DFT results

At the a calculation of effective masses (r2SCAN on HSE06's structure, without spin-orbit coupling) level, La2(CN2)3 [R-3c] shows a holes' distance to the next band at their edge of 0.00 eV.
At the a calculation of effective masses (r2SCAN on HSE06's structure, without spin-orbit coupling) level, lead-tin yellow type I (Pb<sub>2</sub>SnO<sub>4</sub>) [P4<sub>2</sub>/mbc] shows a holes' distance to the next band at their edge of 0.00 eV.
At the r²SCAN level, LuCuO2 [R-3m] shows a holes' distance to the next band at their edge of 0.42 eV.
According to a calculation of effective masses (r2SCAN on HSE06's structure, without spin-orbit coupling), LiZn2BS4 [I-4] has a holes' distance to the next band at their edge of 0.00 eV.